{"formula": "rutile hafnia", "xc": "SCAN", "remark": "doubtful: it includes the strain energy of another functional's geometry", "ΔE (vs. C2/m phase) [meV per atom]": -35.47}
{"formula": "BiS2 (bismuth disulfide)", "sg": "No. 194", "xc": "DFT-LDA", "remark": "doubtful: it includes the strain energy of another functional's geometry", "ΔE (vs. C2/m phase) [meV per atom]": 357.9}